DFT results

Compound; Space group; System; Method; Remark; Isotropic component of the ¹⁷⁷Hf hyperfine tensor [MHz]; Axial hyperfine constant b of hafnium-177 with A∥ = a + 2b [MHz]
monoclinic HfO2; P21/c; Ni on Hf's site, charge 0, spin 1, about C1 symmetry, nucleus: Hf with 7 O at 2.04 to 2.25 Å, 3.82 Å from the atom with the most spin; DD-PBE0 on HSE06 geometries; "hardly checked against measurements for such a metal; the ground state is unsure; the isotropic part lacks core polarization"; -7.83; -0.31